Calculations on an In atom (with a share of the trapped electrons; neighbours O at 2.13, 2.20, 2.25 and 2.26 Å; nearest metal Zn at 2.61 Å; 2.6 Å from the defect) at interstitial H (charge -1; as a hydroxyl; nearest metals Zn at 2.3 Å, Ga at 2.3 Å, In at 2.6 Å, In at 2.8 Å and In at 2.8 Å) in low-density amorphous structure of InGaZnO4 at 4.75 grams per cubic centimetre with r2SCAN (remark: a learned potential made the glass; it may ionize in a larger cell; metals trap two of the electrons, and in HSE06 such forms are almost never as stable as charge +1; includes a lasting rearrangement of the glass) yield a change in s-orbital occupation in the atomic sphere relative to the same atom in the defect-free structure of 0.09.